First-principles data

Formula  Symmetry  Method  Lattice thermal conductivity at 300 K by Slack's formula [W/(m K)]
YMoO3  Pnma  Slack's formula on r2SCAN+U's elastic constants  4.3